Computed values

We ran DFT (r2SCAN) on neutral interstitial carbon in MgIn2Bi (P4/mmm, no. 123) (32-atom cell) and found that its density of states within about 0.4 eV of the Fermi level is 0.388 states/eV per atom.
We ran DFT (r2SCAN) on a substitutional silver impurity at the aluminum site in tetragonal Pt3Al (P4/mbm, no. 127) (1 in 8) and found that its density of states within about 0.4 eV of the Fermi level is 0.601 states/eV per atom.
When a substitutional chlorine impurity at the selenium site (site 1 of 3) in TaSn3S4Se4 (Pm, no. 6) (1 in 8) is calculated with r2SCAN+D3(BJ)+SOC, the density of states within about 0.4 eV of the Fermi level is 0.259 states/eV per atom.
We ran DFT (r2SCAN) on Co substituting for Rh in Nb2Ir9Rh (P4/mmm) (1 in 4) and found that its density of states within about 0.4 eV of the Fermi level is 0.706 states/eV per atom, its spin polarisation near the Fermi level is -2.20 %, its net spin moment of the cell is 2.76 μB and its largest spin moment on one atom is 2.135 μB.
We ran DFT-PBEsol on a neutral Al vacancy in Zr6RhAl2 (P-62m) (27-atom cell) and found that its density of states within about 0.4 eV of the Fermi level is 1.084 states/eV per atom.
We ran MS-PBEl on a neutral palladium vacancy in Ca2Pd2Cu (Immm, no. 71) (30-atom cell) and found that its density of states within about 0.4 eV of the Fermi level is 0.367 states/eV per atom.
We ran HSE12 on LaPd2Ga (R-3m, no. 166) and found that its density of states within about 0.4 eV of the Fermi level is 0.402 states/eV per atom.
We ran optB88-vdW on a substitutional silver impurity at the magnesium site in antifluorite magnesium plumbide (1 in 16) and found that its density of states within about 0.4 eV of the Fermi level is 0.184 states/eV per atom.
When Ta2AgAl3 (P63/mmc) is calculated with hybrid DFT (HSE06), the density of states within about 0.4 eV of the Fermi level is 0.193 states/eV per atom.
When N substituting for C in Nb4InC2Se (P-6m2) (12.5% N) is calculated with mBEEF, the density of states within about 0.4 eV of the Fermi level is 0.435 states/eV per atom.
We ran DFT (LDA) on a substitutional lithium impurity at the zinc site in SrIrZn2 (P63/mmc, no. 194) (1 in 16) and found that its density of states within about 0.4 eV of the Fermi level is 0.500 states/eV per atom.
When Pt3TeSSe4 (P3, no. 143) is calculated with DFT (LDA), the density of states within about 0.4 eV of the Fermi level is 0.276 states/eV per atom.
When La2IrAu3Al4 (P-4m2, no. 115) is calculated with TM, the density of states within about 0.4 eV of the Fermi level is 0.591 states/eV per atom.
When a substitutional mercury impurity at the aluminum site (11-fold site) in Cu2Al3 (P-3m1, no. 164) (1 in 18) is calculated with DFT (LDA), the density of states within about 0.4 eV of the Fermi level is 0.276 states/eV per atom.
When a substitutional titanium impurity at the zirconium site (14-fold site) in Zr3Pt5 (P4/mmm, no. 123) (1 in 12) is calculated with HISS, the density of states within about 0.4 eV of the Fermi level is 0.328 states/eV per atom.
We ran hybrid DFT (HSE06) on L12 Fe3Ga and found that its density of states within about 0.4 eV of the Fermi level is 0.537 states/eV per atom, its spin polarisation near the Fermi level is -53.99 % and its largest spin moment on one atom is 2.987 μB. As measured, Fe3Ga (Fm-3m) has an ordered moment of 2.18 μB (for Fe, 298 K, site D).
We ran hybrid DFT (HSE06) on a substitutional phosphorus impurity at the oxygen site in YCu2O4 (C2/c, no. 15) (1 in 16) and found that its density of states within about 0.4 eV of the Fermi level is 0.000 states/eV per atom, its net spin moment of the cell is 5 μB and its largest spin moment on one atom is 0.712 μB.
When ZrTi3PdAu (I4/mmm, no. 139) is calculated with r2SCAN+SOC, the density of states within about 0.4 eV of the Fermi level is 0.797 states/eV per atom and the energy of mixing from Zr4PdAu and Ti4PdAu in the P4/mmm structure is 33.90 meV/atom.
We ran hybrid DFT (HSE06) on a substitutional rubidium impurity at the potassium site in K2ScRuO6 (Fm-3m, no. 225) (1 in 8) and found that its density of states within about 0.4 eV of the Fermi level is 0.326 states/eV per atom.
We ran DFT-PBEsol on Pd6SnAs (C2/m, no. 12) and found that its density of states within about 0.4 eV of the Fermi level is 0.542 states/eV per atom.
We ran DFT-PBEsol on a neutral tungsten-on-aluminum antisite defect (next to 8 Al, 2 Nb and 2 Ta) in TaNbWAl9 (Fmm2, no. 42) (36-atom cell) and found that its density of states within about 0.4 eV of the Fermi level is 0.368 states/eV per atom.
When a neutral scandium vacancy (12-fold site) in Sc3Cu6Ga5 (C2/m, no. 12) (28-atom cell) is calculated with hybrid DFT (HSE06), the density of states within about 0.4 eV of the Fermi level is 0.365 states/eV per atom.
When a substitutional zirconium impurity at the calcium site in Ba2CaMg3 (P4/mmm, no. 123) (11.1% Zr) is calculated with hybrid DFT (HSE06), the density of states within about 0.4 eV of the Fermi level is 0.809 states/eV per atom.
When Y3CuZn2 (P4/mmm, no. 123) is calculated with vdW-DF3-opt1, the density of states within about 0.4 eV of the Fermi level is 0.878 states/eV per atom.
When a neutral calcium-on-indium antisite defect in Ca4Zn3In (I4/mmm, no. 139) (32-atom cell) is calculated with DFT-PBEsol, the density of states within about 0.4 eV of the Fermi level is 0.682 states/eV per atom.
When a neutral hafnium-on-titanium antisite defect in HfTiFe2Ir2Ga2 (P-4m2, no. 115) (32-atom cell) is calculated with DFT-PBEsol, the density of states within about 0.4 eV of the Fermi level is 0.310 states/eV per atom.
When LaCu2Bi2S2O4 (C2/m, no. 12) is calculated with r2SCAN+D3(BJ)-ATM, the density of states within about 0.4 eV of the Fermi level is 0.358 states/eV per atom.
When Ti5Ge2Si (Fmmm) is calculated with DFT (r2SCAN), the density of states within about 0.4 eV of the Fermi level is 1.012 states/eV per atom.
We ran TASK on TaW3S7Te (P3m1, no. 156) and found that its density of states within about 0.4 eV of the Fermi level is 0.193 states/eV per atom.
We ran DFT-PBEsol on Ti2TaP (Cmcm, no. 63) and found that its density of states within about 0.4 eV of the Fermi level is 0.692 states/eV per atom, its shear modulus (Hill average) is 96.52 GPa, its Young's modulus (Hill average) is 246.9 GPa, its Poisson's ratio (Hill average) is 0.279, its longitudinal speed of sound in a polycrystal is 6.098 km/s and its transverse speed of sound in a polycrystal is 3.377 km/s.
When tetragonal yttrium disilicide is calculated with MS1, the density of states within about 0.4 eV of the Fermi level is 0.389 states/eV per atom.
We ran DFT (r2SCAN) on a neutral scandium-on-hafnium antisite defect (site 1 of 3) in ScHf5N6 (C2/m, no. 12) (36-atom cell) and found that its density of states within about 0.4 eV of the Fermi level is 0.278 states/eV per atom.